Calculated properties

neutral aqueous hydrolysis of Si(OH)2F–OSi(OH)3 (a cluster mimicking SiO2) at the Si–O bond, associative mechanism, in pure water, 2 extra water molecules treated explicitly / ωB97M-V/SMD//B3LYP-D4 (remark: this method missed its lab check) / Gibbs energy of the reactant complex relative to the separated reactants (25 °C) 3.3 kJ/mol / Gibbs energy of the first transition state relative to the separated reactants (Si-O forms, 25 °C) 29.1 kJ/mol / Gibbs energy of the first intermediate relative to the separated reactants (adduct, 25 °C) 28.9 kJ/mol / Gibbs energy of the second intermediate relative to the separated reactants (adduct, 25 °C) 59.0 kJ/mol / Gibbs energy of the third intermediate relative to the separated reactants (adduct, 25 °C) 48.2 kJ/mol / Gibbs energy of the fourth transition state relative to the separated reactants (Si-O breaks, 25 °C) 49.4 kJ/mol
the aqueous cleavage of the Si-Cl bond of Si(SiH3)3-Cl (a cluster model of silicon after a halogen's etch) by water, 6 further explicit waters, in pure water, direct path with no adduct / ωB97M-V/C-PCM//B3LYP-D4 (remark: this method missed its lab check) / Gibbs energy of the reactant complex relative to the separated reactants (25 °C) 23.7 kJ/mol / Gibbs energy of the transition state relative to the separated reactants (Si-O forms, Si-Cl breaks and H transfer, 25 °C) 41.3 kJ/mol / Gibbs energy of the product complex relative to the separated reactants (25 °C) 5.6 kJ/mol
aqueous Cd(OH)(H2O)2-TeH + HF reaction (Cd–Te cleavage, CdTe cluster model), 3 additional explicit waters, etchant concentration 1 mol/L, via initial coordination of the entering group to the metal / ωB97M-V/C-PCM//B3LYP-D4 (remark: this method missed its lab check; a structure keeps a stray imaginary mode; includes the metal's uptake of water; the metal may hold too few waters) / Gibbs energy of the reactant complex relative to the separated reactants (25 °C) -52.8 kJ/mol / Gibbs energy of the first transition state relative to the separated reactants (Cd-F forms, 25 °C) -39.7 kJ/mol / Gibbs energy of the intermediate relative to the separated reactants (with the bond whole and a new group other than water on the metal, 25 °C) -50.9 kJ/mol / Gibbs energy of the second transition state relative to the separated reactants (Cd-O forms and Cd-Te breaks, 25 °C) 16.8 kJ/mol / Gibbs energy of the product complex relative to the separated reactants (25 °C) 4.4 kJ/mol
F⁻-induced Si–C bond scission in Si(OH)3–CH3 (low-k SiCOH cluster model) in aqueous solution, no extra explicit H2O, [etchant] = 1 M, associative mechanism / PBE0-D3(BJ)/SMD//B3LYP-D4 (remark: this method missed its lab check; with so few waters the separated reactants lie too high, so the etchant seems too reactive) / Gibbs energy of the reactant complex relative to the separated reactants (25 °C) -37.8 kJ/mol / Gibbs energy of the first transition state relative to the separated reactants (Si-F forms, 25 °C) -2.5 kJ/mol / Gibbs energy of the intermediate relative to the separated reactants (adduct, 25 °C) -20.2 kJ/mol / Gibbs energy of the second transition state relative to the separated reactants (Si-C breaks and H transfer, 25 °C) 79.0 kJ/mol / Gibbs energy of the product complex relative to the separated reactants (25 °C) -110.4 kJ/mol
the aqueous cleavage of the Ge-Ge bond of GeH2-Ge on an edge of a ten-atom cage cut from germanium and capped with H, as on a (100) face (a cluster model of germanium) by HF, 3 further explicit waters, etchant at 1 mol/L, direct path with no adduct / r2SCAN-D4/SMD//B3LYP-D4 (remark: this method missed its lab check) / Gibbs energy of the reactant complex relative to the separated reactants (25 °C) 23.9 kJ/mol / Gibbs energy of the transition state relative to the separated reactants (Ge-F forms, Ge-Ge breaks and 4 H transfers, 25 °C) 155.4 kJ/mol / Gibbs energy of the product complex relative to the separated reactants (25 °C) 50.0 kJ/mol
Si–H bond of SiH2(GeH3)–H, a SiGe cluster model, cleaved by acid hydrolysis with H3O⁺ in water, extra explicit H2O: 3, etchant: 1 mol/L, pathway: direct, no adduct / LC-ωPBE-D3(BJ)/SMD//B3LYP-D4 (remark: this method missed its lab check; probably too high, as the hydronium must stay beside the bond) / Gibbs energy of the reactant complex relative to the separated reactants (25 °C) 31.2 kJ/mol / Gibbs energy of the transition state relative to the separated reactants (Si-O forms, Si-H breaks and 3 H transfers, 25 °C) 133.5 kJ/mol / Gibbs energy of the product complex relative to the separated reactants (25 °C) -8.8 kJ/mol
Si-Si scission by F⁻(aq) (Si model cluster: Si(SiH3)F2-SiH3), 1 extra explicit H2O, 1 M etchant, associative mechanism / ωB97M-V/C-PCM//B3LYP-D4 (remark: this method missed its lab check; with so few waters the separated reactants lie too high, so the etchant seems too reactive) / Gibbs energy of the reactant complex relative to the separated reactants (25 °C) 30.2 kJ/mol / Gibbs energy of the first intermediate relative to the separated reactants (adduct, 25 °C) -56.0 kJ/mol / Gibbs energy of the second intermediate relative to the separated reactants (with the bond broken and a new group on the center, 25 °C) 2.1 kJ/mol / Gibbs energy of the product complex relative to the separated reactants (25 °C) -172.4 kJ/mol
the aqueous cleavage of the Si-O bond of Si(OH)2-O in the ring Si(OH)2O(SiH2O) (a cluster model of strained SiO2) by OH⁻ with N(CH3)4⁺, 3 further explicit waters, etchant at 1 mol/L, its parts already together, associative path / r2SCAN-D4/SMD//B3LYP-D4 (remark: this method missed its lab check) / Gibbs energy of the reactant complex relative to the separated reactants (25 °C) -37.5 kJ/mol / Gibbs energy of the first transition state relative to the separated reactants (Si-O forms and 2 H transfers, 25 °C) -7.5 kJ/mol / Gibbs energy of the intermediate relative to the separated reactants (adduct, 25 °C) -55.7 kJ/mol / Gibbs energy of the second transition state relative to the separated reactants (Si-O breaks, 25 °C) -48.8 kJ/mol / Gibbs energy of the product complex relative to the separated reactants (25 °C) -130.3 kJ/mol
the aqueous cleavage of the Ge-H bond of Ge(GeH3)(SiH3)2-H (a cluster model of SiGe) by HF, 3 further explicit waters, etchant at 1 mol/L, direct path with no adduct / r2SCAN-D4/SMD//B3LYP-D4 (remark: this method missed its lab check) / Gibbs energy of the reactant complex relative to the separated reactants (25 °C) 30.7 kJ/mol / Gibbs energy of the transition state relative to the separated reactants (Ge-F forms, Ge-H breaks and H transfer, 25 °C) 135.5 kJ/mol / Gibbs energy of the product complex relative to the separated reactants (25 °C) 28.9 kJ/mol
aqueous SiF3-NHCH3 + H3PO4 reaction (Si–N cleavage, SiCN cluster model), with 3 extra explicit water molecules and 1 M etchant, via an associative route / LC-ωPBE-D3(BJ)/SMD//B3LYP-D4 (remark: this method missed its lab check) / Gibbs energy of the reactant complex relative to the separated reactants (25 °C) 31.8 kJ/mol / Gibbs energy of the first intermediate relative to the separated reactants (adduct, 25 °C) 10.3 kJ/mol / Gibbs energy of the second transition state relative to the separated reactants (2 H transfers, 25 °C) 12.6 kJ/mol / Gibbs energy of the second intermediate relative to the separated reactants (adduct, 25 °C) -48.6 kJ/mol / Gibbs energy of the third transition state relative to the separated reactants (Si-O forms, 25 °C) -33.5 kJ/mol / Gibbs energy of the third intermediate relative to the separated reactants (adduct, 25 °C) -68.1 kJ/mol
Sc–O bond scission in Sc(OH)F(H2O)-OSc(OH)2(H2O), a molecular model of Sc2O3, via acidic hydrolysis with H3O⁺ in water, 3 extra explicit H2O, [etchant] = 1 M, hydrolysis pathway / PBE0-D3(BJ)/SMD//B3LYP-D4 (remark: this method missed its lab check; includes the metal's uptake of water; the metal may hold too few waters; forms with a further bridge, which can be much lower, were left out) / Gibbs energy of the reactant complex relative to the separated reactants (25 °C) -103.0 kJ/mol / Gibbs energy of the transition state relative to the separated reactants (Sc-O breaks, 25 °C) -64.5 kJ/mol / Gibbs energy of the product complex relative to the separated reactants (25 °C) -77.3 kJ/mol
aqueous WO2(OH)-OWO2OH + HF reaction (W–O cleavage, WO3 cluster model), 4 additional explicit waters, etchant concentration 1 mol/L, via initial coordination of the entering group to the metal / ωB97M-V/C-PCM//B3LYP-D4 (remark: this method missed its lab check; includes the metal's uptake of water; the metal may hold too few waters; forms with a further bridge, which can be much lower, were left out) / Gibbs energy of the reactant complex relative to the separated reactants (25 °C) -74.7 kJ/mol / Gibbs energy of the first transition state relative to the separated reactants (W-F forms and 2 H transfers, 25 °C) -53.3 kJ/mol / Gibbs energy of the intermediate relative to the separated reactants (with the bond whole and a new group other than water on the metal, 25 °C) -105.9 kJ/mol / Gibbs energy of the second transition state relative to the separated reactants (W-O breaks, 25 °C) -48.4 kJ/mol / Gibbs energy of the product complex relative to the separated reactants (25 °C) -84.9 kJ/mol
the aqueous oxidation of the Ge-Si bond of Ge(SiH3)F2-SiH3 (a cluster model of SiGe) by HO2⁻, 3 further explicit waters, etchant at 1 mol/L, multistep oxidation / PBE0-D3(BJ)/SMD//B3LYP-D4 (remark: this method missed its lab check) / Gibbs energy of the reactant complex relative to the separated reactants (25 °C) 15.6 kJ/mol / Gibbs energy of the first intermediate relative to the separated reactants (adduct, 25 °C) 10.8 kJ/mol / Gibbs energy of the second transition state relative to the separated reactants (Si-O forms and Ge-O breaks, 25 °C) 19.7 kJ/mol / Gibbs energy of the second intermediate relative to the separated reactants (with the bond whole, 25 °C) 1.9 kJ/mol / Gibbs energy of the third intermediate relative to the separated reactants (with the bond broken and nothing in its place, 25 °C) -36.7 kJ/mol / Gibbs energy of the fourth transition state relative to the separated reactants (Ge-O forms and O-O breaks, 25 °C) -2.1 kJ/mol
splitting of Si(CH3)3-NHSiH3 (model cluster for SiCN) at its Si–N bond by the OH⁻ anion together with the N(CH3)4⁺ cation in aqueous medium, 3 additional explicit water molecules, 1 M preassociated etchant, associative pathway / ωB97M-V/SMD//B3LYP-D4 (remark: this method missed its lab check) / Gibbs energy of the reactant complex relative to the separated reactants (25 °C) 26.1 kJ/mol / Gibbs energy of the first transition state relative to the separated reactants (Si-O forms, 25 °C) 77.2 kJ/mol / Gibbs energy of the intermediate relative to the separated reactants (adduct, 25 °C) 74.1 kJ/mol / Gibbs energy of the second transition state relative to the separated reactants (Si-N breaks and H transfer, 25 °C) 88.7 kJ/mol / Gibbs energy of the product complex relative to the separated reactants (25 °C) -19.1 kJ/mol
Si(OSiH3)3-NHSiH3 + H2PO4⁻ reaction in water (Si–N cleavage, silicon oxynitride cluster model), with 3 extra explicit water molecules and 1 M etchant, via an associative route / r2SCAN-D4/SMD//B3LYP-D4 (remark: this method missed its lab check) / Gibbs energy of the reactant complex relative to the separated reactants (25 °C) 25.5 kJ/mol / Gibbs energy of the first transition state relative to the separated reactants (Si-O forms, 25 °C) 42.9 kJ/mol / Gibbs energy of the first intermediate relative to the separated reactants (adduct, 25 °C) 32.0 kJ/mol / Gibbs energy of the second transition state relative to the separated reactants (2 H transfers, 25 °C) 54.3 kJ/mol / Gibbs energy of the second intermediate relative to the separated reactants (adduct, 25 °C) 11.8 kJ/mol / Gibbs energy of the third transition state relative to the separated reactants (Si-N breaks, 25 °C) 22.8 kJ/mol
Si-O bond rupture in Si(OH)F2-OH by HF accompanied by H3PO4 in aqueous solution, 3 additional explicit water molecules, 1 M preassociated etchant, associative pathway / ωB97M-V/C-PCM//B3LYP-D4 (remark: this method missed its lab check) / Gibbs energy of the reactant complex relative to the separated reactants (25 °C) 36.9 kJ/mol / Gibbs energy of the first transition state relative to the separated reactants (Si-F forms, 25 °C) 43.5 kJ/mol / Gibbs energy of the first intermediate relative to the separated reactants (adduct, 25 °C) 8.4 kJ/mol / Gibbs energy of the second transition state relative to the separated reactants (H transfer, 25 °C) 20.7 kJ/mol / Gibbs energy of the second intermediate relative to the separated reactants (adduct, 25 °C) 13.4 kJ/mol / Gibbs energy of the product complex relative to the separated reactants (25 °C) 12.3 kJ/mol
aqueous cleavage of the Si-O bond of Si(CH2Cl)(CH3)2-OSiH3 (a cluster model of a silylated oxide or low-k film) by H3PO4, extra explicit H2O: 3, etchant: 1 mol/L, pathway: direct, no adduct / r2SCAN-D4/SMD//B3LYP-D4 (remark: this method missed its lab check) / Gibbs energy of the reactant complex relative to the separated reactants (25 °C) 27.9 kJ/mol / Gibbs energy of the transition state relative to the separated reactants (Si-O forms, Si-O breaks and 3 H transfers, 25 °C) 100.7 kJ/mol / Gibbs energy of the product complex relative to the separated reactants (25 °C) 12.7 kJ/mol
aqueous cleavage of the Si-O bond of Si(OH)3-OB(OH)3⁻ (a cluster model of borosilicate glass) by HF2⁻ with NH4⁺, 3 additional explicit water molecules, 1 M preassociated etchant, associative pathway / r2SCAN-D4/SMD//B3LYP-D4 (remark: this method missed its lab check) / Gibbs energy of the reactant complex relative to the separated reactants (25 °C) -11.8 kJ/mol / Gibbs energy of the first transition state relative to the separated reactants (Si-F forms, 25 °C) 35.2 kJ/mol / Gibbs energy of the first intermediate relative to the separated reactants (adduct, 25 °C) 19.1 kJ/mol / Gibbs energy of the second transition state relative to the separated reactants (H transfer, 25 °C) 31.7 kJ/mol / Gibbs energy of the second intermediate relative to the separated reactants (adduct, 25 °C) 8.9 kJ/mol / Gibbs energy of the product complex relative to the separated reactants (25 °C) -15.6 kJ/mol
Zn–O cleavage by HBr(aq) in Zn(OH)(H2O)2–OZn(OH)(H2O)2 (In, Ga, Zn or Sn oxide model cluster, e.g. for IGZO or ITO), pathway with the new ligand coordinating to the metal first, 3 additional explicit waters, preformed etchant complex at 1 mol/L / PBE0-D3(BJ)/SMD//B3LYP-D4 (remark: this method missed its lab check; includes the metal's uptake of water; the metal may hold too few waters; forms with a further bridge, which can be much lower, were left out) / Gibbs energy of the reactant complex relative to the separated reactants (25 °C) -54.1 kJ/mol / Gibbs energy of the first transition state relative to the separated reactants (Zn-Br forms, 25 °C) -46.5 kJ/mol
the aqueous cleavage of the Si-H bond of Si(SiH3)3-H (a cluster model of silicon) by HF, 2 further explicit waters, etchant at 1 mol/L, associative path / ωB97M-V/C-PCM//B3LYP-D4 (remark: this method missed its lab check) / Gibbs energy of the reactant complex relative to the separated reactants (25 °C) 37.9 kJ/mol / Gibbs energy of the intermediate relative to the separated reactants (adduct, 25 °C) 138.0 kJ/mol / Gibbs energy of the second transition state relative to the separated reactants (Si-H breaks and 2 H transfers, 25 °C) 148.1 kJ/mol / Gibbs energy of the product complex relative to the separated reactants (25 °C) -25.8 kJ/mol
aqueous reaction in which a water molecule, assisted by NH3, cleaves the Si-H bond of SiH3-H, with 3 extra explicit water molecules and 1 M etchant, via an associative route / LC-ωPBE-D3(BJ)/SMD//B3LYP-D4 (remark: this method missed its lab check) / Gibbs energy of the reactant complex relative to the separated reactants (25 °C) 26.3 kJ/mol / Gibbs energy of the first transition state relative to the separated reactants (Si-O forms and H transfer, 25 °C) 72.4 kJ/mol / Gibbs energy of the first intermediate relative to the separated reactants (adduct, 25 °C) 67.8 kJ/mol / Gibbs energy of the second intermediate relative to the separated reactants (with the bond broken and a new group on the center, 25 °C) 82.0 kJ/mol / Gibbs energy of the product complex relative to the separated reactants (25 °C) -34.7 kJ/mol
aqueous cleavage of the Si-H bond of SiH3-H by OH⁻ with N(CH3)4⁺, 3 additional explicit water molecules, 1 M preassociated etchant, associative pathway / ωB97M-V/C-PCM//B3LYP-D4 (remark: this method missed its lab check) / Gibbs energy of the reactant complex relative to the separated reactants (25 °C) 26.2 kJ/mol / Gibbs energy of the first transition state relative to the separated reactants (Si-O forms, 25 °C) 33.4 kJ/mol / Gibbs energy of the first intermediate relative to the separated reactants (adduct, 25 °C) 23.0 kJ/mol / Gibbs energy of the second intermediate relative to the separated reactants (with the bond broken and a new group on the center, 25 °C) 31.5 kJ/mol / Gibbs energy of the product complex relative to the separated reactants (25 °C) -75.5 kJ/mol
the aqueous cleavage of the Si-N bond of Si(OH)3-NHSiH3 (a cluster model of silicon nitride) by H3PO4, 2 further explicit waters, etchant at 1 mol/L, associative path / r2SCAN-D4/SMD//B3LYP-D4 (remark: this method missed its lab check) / Gibbs energy of the reactant complex relative to the separated reactants (25 °C) 10.8 kJ/mol / Gibbs energy of the first transition state relative to the separated reactants (Si-O forms, 25 °C) 30.4 kJ/mol / Gibbs energy of the intermediate relative to the separated reactants (adduct, 25 °C) -1.8 kJ/mol / Gibbs energy of the second transition state relative to the separated reactants (Si-N breaks, 25 °C) 12.5 kJ/mol / Gibbs energy of the product complex relative to the separated reactants (25 °C) -45.2 kJ/mol
aqueous cleavage of the Si-H bond of Si-H at a corner of a ten-atom cage cut from silicon and capped with H, as on a (111) face (a cluster model of silicon) by HF with H3O⁺, 3 more waters included explicitly, 1 mol dm⁻³ etchant with its components already associated, proceeds directly with no adduct / LC-ωPBE-D3(BJ)/SMD//B3LYP-D4 (remark: this method missed its lab check) / Gibbs energy of the reactant complex relative to the separated reactants (25 °C) 29.3 kJ/mol / Gibbs energy of the transition state relative to the separated reactants (Si-F forms, Si-H breaks and H transfer, 25 °C) 152.0 kJ/mol / Gibbs energy of the product complex relative to the separated reactants (25 °C) -27.1 kJ/mol
Si-O bond breaking by HF2⁻(aq) in SiO2 modeled as a Si(OSiH3)F2-OSiH3 cluster, with 2 extra explicit water molecules and 1 M etchant, via an associative route / ωB97M-V/SMD//B3LYP-D4 (remark: this method missed its lab check) / Gibbs energy of the reactant complex relative to the separated reactants (25 °C) 18.4 kJ/mol / Gibbs energy of the first transition state relative to the separated reactants (Si-F forms, 25 °C) 19.6 kJ/mol / Gibbs energy of the first intermediate relative to the separated reactants (adduct, 25 °C) 0.8 kJ/mol / Gibbs energy of the second transition state relative to the separated reactants (Si-F forms and H transfer, 25 °C) 25.6 kJ/mol / Gibbs energy of the second intermediate relative to the separated reactants (adduct, 25 °C) 19.4 kJ/mol / Gibbs energy of the third intermediate relative to the separated reactants (adduct, 25 °C) -7.2 kJ/mol
neutral aqueous hydrolysis of Ge(OH)–OGeOH (a cluster mimicking GeO) at the Ge–O bond, associative mechanism, in pure water, 3 extra water molecules treated explicitly / PBE0-D3(BJ)/SMD//B3LYP-D4 (remark: this method missed its lab check) / Gibbs energy of the reactant complex relative to the separated reactants (25 °C) 17.2 kJ/mol / Gibbs energy of the first intermediate relative to the separated reactants (adduct, 25 °C) -12.4 kJ/mol / Gibbs energy of the second transition state relative to the separated reactants (3 H transfers, 25 °C) 13.8 kJ/mol / Gibbs energy of the second intermediate relative to the separated reactants (adduct, 25 °C) -8.0 kJ/mol / Gibbs energy of the third transition state relative to the separated reactants (Ge-O forms and Ge-O breaks, 25 °C) 12.7 kJ/mol / Gibbs energy of the product complex relative to the separated reactants (25 °C) -3.5 kJ/mol
aqueous-phase reaction of HF plus HCl with the low-k SiCOH model cluster Si(CH3)2(OH)–OSiH3 that breaks the Si–O bond, 3 additional explicit water molecules, 1 M preassociated etchant, associative pathway / PBE0-D3(BJ)/SMD//B3LYP-D4 (remark: this method missed its lab check) / Gibbs energy of the reactant complex relative to the separated reactants (25 °C) 13.3 kJ/mol / Gibbs energy of the first transition state relative to the separated reactants (Si-F forms and H transfer, 25 °C) 70.8 kJ/mol / Gibbs energy of the first intermediate relative to the separated reactants (adduct, 25 °C) 63.2 kJ/mol / Gibbs energy of the second transition state relative to the separated reactants (H transfer, 25 °C) 69.3 kJ/mol / Gibbs energy of the second intermediate relative to the separated reactants (adduct, 25 °C) 65.2 kJ/mol / Gibbs energy of the product complex relative to the separated reactants (25 °C) -0.8 kJ/mol
Ge–O scission by OH⁻(aq) in the Ge(OH)3-OSiH3 cluster representing the oxide of SiGe, with 2 extra explicit water molecules and 1 M etchant, via an associative route / ωB97M-V/SMD//B3LYP-D4 (remark: this method missed its lab check) / Gibbs energy of the reactant complex relative to the separated reactants (25 °C) -20.8 kJ/mol / Gibbs energy of the first transition state relative to the separated reactants (Ge-O forms and H transfer, 25 °C) 12.5 kJ/mol / Gibbs energy of the intermediate relative to the separated reactants (adduct, 25 °C) -39.0 kJ/mol / Gibbs energy of the second transition state relative to the separated reactants (Ge-O breaks, 25 °C) -12.3 kJ/mol / Gibbs energy of the product complex relative to the separated reactants (25 °C) -28.0 kJ/mol
the aqueous cleavage of the Si-Cl bond of Si(SiH3)3-Cl (a cluster model of silicon after a halogen's etch) by HF, 2 further explicit waters, etchant at 1 mol/L, associative path / ωB97M-V/C-PCM//B3LYP-D4 (remark: this method missed its lab check) / Gibbs energy of the reactant complex relative to the separated reactants (25 °C) 35.1 kJ/mol / Gibbs energy of the first transition state relative to the separated reactants (Si-F forms and H transfer, 25 °C) 43.7 kJ/mol / Gibbs energy of the intermediate relative to the separated reactants (adduct, 25 °C) 40.7 kJ/mol / Gibbs energy of the second transition state relative to the separated reactants (Si-Cl breaks and H transfer, 25 °C) 75.8 kJ/mol / Gibbs energy of the product complex relative to the separated reactants (25 °C) 22.3 kJ/mol
aqueous GaCl2(H2O)-OGa(OH)2(H2O) + H3PO4 reaction (Ga–O cleavage, Ga2O3 cluster model), 3 additional explicit waters, etchant concentration 1 mol/L, via initial coordination of the entering group to the metal / ωB97M-V/C-PCM//B3LYP-D4 (remark: this method missed its lab check; includes the metal's uptake of water; the metal may hold too few waters; forms with a further bridge, which can be much lower, were left out) / Gibbs energy of the reactant complex relative to the separated reactants (25 °C) -24.0 kJ/mol / Gibbs energy of the first transition state relative to the separated reactants (Ga-O forms, 25 °C) -13.3 kJ/mol / Gibbs energy of the second transition state relative to the separated reactants (Ga-O breaks, 25 °C) -6.0 kJ/mol / Gibbs energy of the product complex relative to the separated reactants (25 °C) -26.2 kJ/mol
the aqueous cleavage of the Si-Ge bond of SiH(GeH3)2-GeH3 (a cluster model of SiGe) by F⁻ with NH4⁺, 3 further explicit waters, etchant at 1 mol/L, its parts already together, associative path / ωB97M-V/C-PCM//B3LYP-D4 (remark: this method missed its lab check) / Gibbs energy of the reactant complex relative to the separated reactants (25 °C) 44.9 kJ/mol / Gibbs energy of the first intermediate relative to the separated reactants (adduct, 25 °C) 54.1 kJ/mol / Gibbs energy of the second intermediate relative to the separated reactants (with the bond broken and a new group on the center, 25 °C) 80.4 kJ/mol / Gibbs energy of the third transition state relative to the separated reactants (Si-O forms and H transfer, 25 °C) 87.6 kJ/mol / Gibbs energy of the product complex relative to the separated reactants (25 °C) -4.0 kJ/mol
neutral aqueous hydrolysis of SiF3–N(CH3)SiH3 (a cluster mimicking SiCN) at the Si–N bond, associative mechanism, in pure water, 3 extra water molecules treated explicitly / ωB97M-V/C-PCM//B3LYP-D4 (remark: this method missed its lab check) / Gibbs energy of the reactant complex relative to the separated reactants (25 °C) 27.7 kJ/mol / Gibbs energy of the first transition state relative to the separated reactants (Si-O forms, 25 °C) 42.4 kJ/mol / Gibbs energy of the first intermediate relative to the separated reactants (adduct, 25 °C) 19.9 kJ/mol / Gibbs energy of the second transition state relative to the separated reactants (H transfer, 25 °C) 60.4 kJ/mol / Gibbs energy of the second intermediate relative to the separated reactants (adduct, 25 °C) -19.7 kJ/mol / Gibbs energy of the product complex relative to the separated reactants (25 °C) -62.2 kJ/mol